Calculated properties

4H-silicon carbide (P63mc, no. 186), Pd-for-Si substitution, 4H polytype, charge -2, spin 1, on the hexagonal site of Si, about C3v symmetry, nucleus: Si with 4 C at 1.81 to 1.91 Å, 3.1 Å from the atom with the most spin, mean of 3 alike by DD-PBE0 on HSE06 geometries (remark: the ground state is unsure) → net spin on the atom (in its Voronoi cell) 0.005 electrons
Si (silicon), complex formed by a Te substitutional and a Zn substitutional, charge +1, spin 1/2, about Cs symmetry, nucleus: Si with 4 Si at 2.35 to 2.36 Å, 3.79 Å from the atom with the most spin, mean of 2 alike by DD-PBE0 on HSE06 geometries (remark: probably depends on the cell's size) → net spin on the atom (in its Voronoi cell) 0.018 electrons
monoclinic ZrO2 (P21/c), Ge on Zr's site next to Ti on Zr's site, charge +1, spin 1/2, about C1 symmetry, nucleus: Ti with 7 O at 1.84 to 2.44 Å, part of the defect, 2.02 Å from the atom with the most spin by PBEsol on HSE06 geometries (remark: a lower, rearranged state exists) → net spin on the atom (in its Voronoi cell) -0.025 electrons
HfZrO4 (Pc), Mg on Hf's site next to Sr on Hf's site, polar orthorhombic phase, Hf and Zr in alternate (001) planes, charge -1, spin 1/2, about C1 symmetry, nucleus: Sr with 7 O at 2.32 to 2.49 Å, part of the defect, 3.2 Å from the atom with the most spin by PBEsol on HSE06 geometries (remark: this charge is never the stable one) → net spin on the atom (in its Voronoi cell) 0.011 electrons
monoclinic hafnium oxide (P21/c, no. 14), complex formed by a Ba-for-Hf substitution and a S-for-O substitution, charge -1, spin 1/2, on the O site with 3 Hf at a mean 2.08 Å, about C1 symmetry, nucleus: Hf with 7 O at 2.05 to 2.29 Å, 3.39 Å from the atom with the most spin by r2SCAN on HSE06 geometries (remark: this charge is never the stable one) → net spin on the atom (in its Voronoi cell) -0.004 electrons
Ge (germanium), Mn at an interstitial site, at the measured lattice, charge +2, spin 5/2, about Td symmetry, nucleus: Ge with 4 Ge at 2.45 to 2.52 Å and 1 Mn at 2.58 Å, 2.58 Å from the atom with the most spin, mean of 4 alike by DFT-HSE06 → net spin on the atom (in its Voronoi cell) 0.033 electrons, net s spin on the atom (in its PAW sphere) -0.001 electrons, net p spin on the atom (in its PAW sphere) 0.009 electrons, net d spin on the atom (in its PAW sphere) 0.004 electrons
tetragonal rutile tin dioxide, Ca-for-Sn substitution, charge -1, spin 1/2, about Cs symmetry, nucleus: Sn with 6 O at 1.99 to 2.08 Å, 4.77 Å from the atom with the most spin by DFT-HSE06 → net spin on the atom (in its Voronoi cell) 0.000 electrons
bixbyite In2O3 (Ia-3), Ti on In's site next to interstitial O, charge +2, spin 1/2, on the In site with 6 O at a mean 2.19 Å, about C1 symmetry, nucleus: Ti with 7 O at 1.91 to 2.13 Å, part of the defect, 2.13 Å from the atom with the most spin by PBEsol on HSE06 geometries → net spin on the atom (in its Voronoi cell) -0.018 electrons
GaN (gallium nitride), complex formed by a Cd-for-Ga substitution and a Fe-for-Ga substitution, charge 0, spin 2, about C1 symmetry, nucleus: Cd with 4 N at 2.16 to 2.24 Å, part of the defect, 3.2 Å from the atom with the most spin by r2SCAN on HSE06 geometries → net spin on the atom (in its Voronoi cell) -0.004 electrons
diamond (carbon), complex formed by a Ge substitutional and a lattice vacancy, charge 0, spin 1, about D3d symmetry, nucleus: C with 4 C at 1.51 to 1.56 Å, 1.51 Å from the atom with the most spin, mean of 12 alike by r2SCAN on HSE06 geometries → net spin on the atom (in its Voronoi cell) 0.006 electrons